gallium phosphide, Ti_Ga, charge 0, spin 1/2, about D2 symmetry, nucleus: Ti with 4 P at 2.42 to 2.43 Å, part of the defect and with the most spin by DD-PBE0 on HSE06 geometries (remark: not checked against measurements) → quadrupole coupling eQVzz/h of ⁴⁷Ti 34.8 MHz
m-hafnium oxide, C_O–Ti_Hf complex, charge -1, spin 1/2, on the O site with 4 Hf at a mean 2.20 Å, about C1 symmetry, nucleus: Ti with 6 O at 1.93 to 2.36 Å and 1 C at 1.98 Å, part of the defect, 1.98 Å from the atom with the most spin by HSE06 hybrid DFT (remark: not checked against measurements; this charge is never the stable one) → quadrupole coupling eQVzz/h of ⁴⁷Ti -55.0 MHz, field-gradient asymmetry η 0.45